Calculated properties

We ran GGA-PBEsol on a neutral Li antisite on the Cd site in Rb2LiCdF6 [Fm-3m, #225] (40-atom cell, μi = μi(pure element)) and found that its E_form is 1.73 eV.

When a neutral As antisite on the B site (site 1 of 2) in In2B2PAs3 [Cm, #8] (32-atom cell, μi = μi(pure element)) is calculated with r²SCAN+rVV10, the E_form is 0.43 eV.

We ran r²SCAN+rVV10 on the neutral Y self-interstitial in Y4FeGa12 [Im-3m, #229] (34-atom cell, μi = μi(pure element)) (remark: doubtful: it includes the strain energy of another functional's geometry) and found that its E_form is 2.43 eV.

When a neutral Pt vacancy in Pt4Pd5Ge4 [P-1, #2] (26-atom cell, μi = μi(pure element)) is calculated with r2SCAN meta-GGA, the E_form is 0.71 eV.

We ran DFT-LDA on a neutral N vacancy (site 4 of 5) in Ga3Al3N5P [Cm, #8] (36-atom cell, μi = μi(pure element)) (remark: doubtful: it includes the strain energy of another functional's geometry) and found that its E_form is 5.00 eV.

We ran GGA-PBEsol on a neutral Ta antisite on the Sn site in Ta3Sn [P4/mmm, #123] (supercell of 32 atoms, under tantalum-rich conditions) and found that its E_form is 0.11 eV.

We ran r²SCAN+rVV10 on neutral interstitial O in Ca2MnSnSe4 [P2/m, #10] (32-atom cell, μi = μi(pure element)) (remark: doubtful: it includes the strain energy of another functional's geometry) and found that its E_form is -1.17 eV.

We ran rev-vdW-DF2 on a neutral Pt vacancy (site 2 of 3) in HfPt3S3Se5 [Cm, #8] (24-atom cell, μi = μi(pure element)) (remark: doubtful: it includes the strain energy of another functional's geometry) and found that its E_form is 3.33 eV.